## MnVBe (Ama2, no. 40), (001) biaxial strain, ε = +1%
CHGNet 0.3.0 (machine-learned potential) results
V/N: 10.7 Å3/atom

## Al₃P₂As (I-4m2, no. 119)
PBE+D3(BJ) results
elastic Debye temperature θD: 474.0 K

## ordered Mg₀.₅Zn₀.₅FeF₅ (C2, no. 5)
optB88-vdW results
remark: not the ground state
total magnetic moment per atom: 0.71 Bohr magnetons per atom

## ScInN2 (R-3m)
PBE results
a: 3.272 Å
cell length c: 31.79 Å
crystal density: 6.348 g/cm^3
nearest-neighbor distance averaged over all atoms: 2.293 Å